DFT results

Within DFT (r2SCAN), tetragonal PtMn₂ [I4₁/amd] is found to have a maximum local magnetic moment of 3.95 μ_B, a saturation magnetisation μ_0M_s of 0.00 T, an abs((N_↑ − N_↓)/(N_↑ + N_↓)) at E_F of 0.00 % and a lowest energy among non-FM spin configurations, referenced to FM of -202 meV per magnetic atom. hexagonal ordered CrTe₀.₅Se₀.₅(11-24) [P-6m2] was studied in DFT (r2SCAN), where its electron work function equals 4.20 eV. Within DFT (r2SCAN), ZrNbMn2B8 [P2/m] is found to have a modulus of rigidity of 190 GPa and an E-modulus of 451 GPa. orthorhombic NbLaS₃ [Pnma] was studied in r²SCAN+rVV10, where its D_calc equals 5.06 g/cc, its energy relative to competing phases equals 183 meV/atom and its energy of cohesion equals 5.86 eV atom⁻¹. orthorhombic Bi₃V [Cmce] (double counting: fixed, bands: r2scan, kelvin: 600) was studied in r²SCAN+DMFT at 600 K with a fixed double counting, paramagnetic, where its PM-state E_gap (DMFT) equals 0.0 eV, its mass renormalisation factor within DMFT equals 1.45, its Sommerfeld coefficient γ per formula unit from DMFT equals 6.7 mJ/(mol K²), its DMFT long-time local moment along one axis in the paramagnetic state, maximum over sites equals 0.78 μ_B and its largest unscreened (instantaneous) local moment along one axis within DMFT equals 2.14 μ_B. Within r²SCAN+rVV10, Ag2InSbO6 [Cccm] (remark: the magnetic order is undecided) is found to have a maximum local magnetic moment of 0.17 μ_B, a saturation magnetisation μ_0M_s of 0.00 T, an abs((N_↑ − N_↓)/(N_↑ + N_↓)) at E_F of 88 % and a lowest energy among non-FM spin configurations, referenced to FM of 1 meV per magnetic atom. triclinic RuYBO₅ [P-1] was studied in DFT (r2SCAN), where its stabilization energy of the best altermagnetic state over the best non-altermagnetic state equals -2.6 meV per magnetic atom. HfTi7MnB18 [C2] was studied in r²SCAN+DMFT at 600 K with a fixed double counting, where its share of the density of states projected onto magnetic ions at the poorer gap edge in dynamical mean-field theory (0 if there is no gap or a wide band sets it) equals 0.00 %. Within r²SCAN+rVV10, Cu2MoTe5 [P-6m2] is found to have a D_calc of 7.26 g/cc, an energy relative to competing phases of 143 meV/atom, an energy of cohesion of 3.35 eV atom⁻¹ and a DOS at E_F of 0.77 per eV per atom. Within r²SCAN+rVV10, Be4SnS4 [P3m1] is found to have an atomic volume of 15.9 Å³/atom. Within r²SCAN+rVV10, Ge5Se4S [Cmc21] is found to have a net spin moment of 0.00 μB/atom. Within DFT (r2SCAN), TlVO3 [Pm-3m] is found to have a modulus of rigidity of 90 GPa and an E-modulus of 235 GPa.